Cd2 Sb2 Sr1, thin film exposing the (11-20) face, about 9 Å thick by DFT-r2SCAN → E_vac − E_CBM 3.12 eV
r-BN, 2D sheet, 4 layers by vdW-DF-cx (remark: doubtful) → E_vac − E_CBM 1.70 eV [lab value: BN (cubic, F-43m): electron affinity = -0.3 eV]
rhombohedral Cd2 S3 Se2 Zn3(11-20) slab (space group R3m), 6.0 Å film by DFT (LDA) → E_vac − E_CBM 4.03 eV
rocksalt MgSe(110) slab (space group Fm-3m), 11.7 Å film by DFT-HSE06 → E_vac − E_CBM 3.52 eV
cubic Li3Sb(110) slab, 13.9 Å film by DFT-PBEsol → E_vac − E_CBM 2.88 eV [lab value: Li3Sb (hexagonal, P63/mmc): electron affinity = 2.9 eV (n-type)]
δ-H4NBr(110) slab, 11.2 Å film by TPSS → E_vac − E_CBM 1.57 eV
GaAl2P3 (space group Imm2), (010) surface, 17.4 Å film by DFT-PBEsol → E_vac − E_CBM 4.50 eV
InAlN2 (space group R3m), (11-20) surface, 8.3 Å film by DFT-r2SCAN → E_vac − E_CBM 4.11 eV
Zn2SiO4 (space group Pbam), (010) surface, 9.4 Å film by DFT-PBEsol → E_vac − E_CBM 3.61 eV
orthorhombic O1 P2 Si2(010) slab (space group Cmc21), 6.4 Å film by DFT (LDA) → E_vac − E_CBM 4.40 eV
trigonal Ba2 O1 S1(11-20) slab (space group P3m1), 6.9 Å film by DFT (LDA) → E_vac − E_CBM 2.08 eV
orthorhombic Hf1 O4 Sr2(010) slab (space group Pbam), 5.2 Å film by PBE0@PBE → E_vac − E_CBM 1.02 eV
GeBi2Te4 (space group R3m), sheet, 1 layer by rev-vdW-DF2 (remark: doubtful) → E_vac − E_CBM 4.42 eV
rock-salt CsCl (space group Fm-3m), (110) surface, 4.9 Å film by DFT-PBEsol → E_vac − E_CBM 1.16 eV
Al5P3As2 (space group R3m), (11-20) surface, 3.9 Å film by DFT-PBEsol → E_vac − E_CBM 3.83 eV
monoclinic S5 Se3 Sn4 (space group Cm), 2D sheet, 1 layer by DFT (LDA) (remark: doubtful) → E_vac − E_CBM 5.48 eV